Simulation summary

We ran r2SCAN on Ag solute at the Σ9(114)[1-10] STGB in fcc Cu (solute at the most compressed Cu site of the GB, 1 atom per 1.08 nm²) (remark: this method missed its lab check) and found that its segregation energy from a substitutional site in bulk Cu (negative if bound) is 0.05 eV. When Mn at the Cu(111)/TaN(0001) coincidence interface with N-terminated WC-type TaN (area per solute 0.66 nm², supercell with 4:3 surface cells, rotation angle 30°, in-plane strains in TaN of -0.6% and -0.6%) is calculated with RPBE (remark: not checked against measurements; an idealized interface, with no sites tried inside the TaN), the segregation energy from a substitutional site in bulk Cu (negative if bound) (most stable site) is -0.86 eV.